DFT results

- monoclinic Ba3NpO6 (C2/m, monoclinic): r²SCAN magnetic moment 0.0 μ_B/atom
- La4PdO7 (C2/m): r²SCAN average volume of lanthanum atoms by Bader partitioning 18.3 Å3, average volume of palladium atoms by Bader partitioning 17.2 Å3, average volume of oxygen atoms by Bader partitioning 13.6 Å3